DFT results

According to DFT-r2SCAN, oxygen interstitial at the As-core 30-degree Shockley partial in GaAs [F-43m] (Burgers vector 1/6⟨112⟩, line along ⟨110⟩, glide plane (111), core structure: glide set, with its core atoms paired along the line, one defect per 16.0 Å of line) (remark: not checked against measurements) has a 0/-2 charge-state transition energy at the dislocation core, referenced to the bulk valence band edge of 0.51 eV.
According to HSE06 on r2SCAN geometries, an O atom (bonded to 1 In and 2 Ga at 1.85 to 2.19 Å) in a-In-Ga-O (cation ratio In:Ga = 1:1) (sample 5, generated by quenching, no defect introduced) (remark: such values missed their lab check; a learned potential made the glass) has an electric quadrupole coupling constant C_Q of the O-17 nucleus of 5.65 MHz.
At the DD-r2SCAN level, a complex of a substitutional sulfur impurity and a substitutional bismuth impurity in diamond-cubic Ge [Fd-3m] (μ_tot(q = 0) = 1 μB, μ_tot(q = -1) = 0 μB) (remark: it has rearranged away from the named sites; one charge is never the lowest (negative U); from an extrapolated curve; such values missed their lab check) shows a Franck–Condon relaxation energy in charge state -1 after a vertical transition from charge state 0 of 0.33 eV and a Huang–Rhys factor in charge state -1, starting from the geometry of charge state 0 of 28.
At the LAK on r2SCAN geometries level, an In atom (with a share of the trapped electrons; neighbours O at 2.14, 2.18, 2.22 and 2.23 Å; nearest metal Ga at 2.60 Å; 2.26 Å from the defect) at an O vacancy holding one H (charge -1; as H on metal; the missing O was bonded to 3 In and 1 Zn; nearest metals In at 2.0 Å, Zn at 2.2 Å, In at 2.3 Å, In at 2.3 Å and Ga at 3.0 Å) in amorphous In-Ga-Zn oxide (In:Ga:Zn = 3:1:1) (remark: such values missed their lab check, which had only other elements; a learned potential made the glass; it may ionize in a larger cell; metals trap two of the electrons, and in HSE06 such forms are almost never as stable as charge +1; includes a lasting rearrangement of the glass) shows a ¹¹⁵In C_Q of -256 MHz and a quadrupolar asymmetry of 0.12.